First-principles data

r2SCAN gives LaCo3Ga2 (space group P6/mmm) a magnetization M of 0.00 μB/atom.
r2SCAN predicts that Ti3Ta2C4 (space group C2/m) has a magnetization M of 0.00 μB/atom.
r2SCAN gives Y2NiAs2 (space group P6_3/mmc) a magnetization M of 0.00 μB/atom.
r2SCAN predicts that Mg2TiO4 (space group P1) has a magnetization M of 0.00 μB/atom.